Computed values

At the vdW-DF-C09 level, CaMgSe2 (space group P4/mmm) shows a cell volume per atom of 23.2 Å^3/atom.